Formula  Case  Functional  Remark  Specific resistance of one spin channel alone (spin up) [fΩ m²]  Specific resistance of one spin channel alone (spin down) [fΩ m²]
Co substituting for Si at the Σ9 (221)[1-10] symmetric tilt grain boundary of fluorite CoSi2  2.36 solute atoms/nm²  r2SCAN + Landauer transport  this method missed its lab check on pure metals' clean boundaries; a lower, rearranged form isn't counted; what a magnetic solute adds depends strongly on the functional; the functionals differ on the solute's moment; may not be converged  6.03  6.37